With DFT (PBEsol), we obtain for V4MoC4 [I4/m] a volume of 10 A^3/atom.